DFT results

compound	system	functional	remark	activation energy E$_{a}$ with respect to the adsorbed reactant state [eV]	saddle-point energy relative to the separated-reactant asymptote [eV]	energy barrier for the back reaction from the adsorbed product complex [eV]
(101) surface of α-cristobalite SiO$_{2}$ with a single-silanol density of 4.9 nm⁻²	etch step (*O)3Ge(OH) + HF(g) → (*O)3GeF + H2O(g) (HF replacing OH; Ge in place of the reacting Si atom), 1.63 nm² cell	HSE06-D3(BJ)//r2SCAN+rVV10 with a CCSD(T) cluster correction	r2SCAN+rVV10 missed its lab check on barriers	1.13	0.56	1.32